crystal & case & method & remark & result \\
\hline
free-standing (011) slab of polar orthorhombic (Pca21) HfO₂ with 6 cation layers & polar axis: c, cell area: 37 Å², adsorbed H₂O: 3 per face, H⁺ moved from positive to negative face: 1 & one-shot HSE06 on r2SCAN+rVV10 orbitals and geometries & not checked against measurements; some molecules are loosely bound and turn easily; sensitive to the arrangement of H; the k-mesh can miss a band edge & bulk-based EA of the positively polarized surface 0.97 eV; electron affinity from the bulk CBM at the negative polar surface 1.18 eV \\
free-standing (112) slab of tetragonal (P42/nmc) Hf₀.₅Zr₀.₅O₂ with 8 cation layers & indexed using lattice parameters 3.6, 3.6 and 5.2 Å, alternating planes of hafnium and zirconium, uptake of 2 H₂O per 37 Å² cell on each face & r2SCAN+rVV10 & not checked against measurements; it may have no barrier to the lower form; sensitive to the arrangement of H; only metastable; the k-mesh can miss a band edge & bulk-referenced electron affinity (average of the two surfaces) 2.32 eV \\
free-standing (010) slab of monoclinic (P21/c) ZrO₂ with 6 cation layers & HF uptake: 1 per 27 Å² per face & r2SCAN+rVV10 & not checked against measurements; sensitive to the arrangement of H; the k-mesh can miss a band edge & bulk-referenced electron affinity (average of the two surfaces) 3.69 eV \\
substrate-free TiO₂ film (tetragonal rutile, P42/mnm) with (100) orientation and 6 layers of cations & 2 by 2 cell, each surface having taken up 1 H₂O for every 54 Å² & r2SCAN+rVV10 & not checked against measurements; sensitive to the arrangement of H; the k-mesh can miss a band edge & bulk-referenced electron affinity (average of the two surfaces) 5.19 eV \\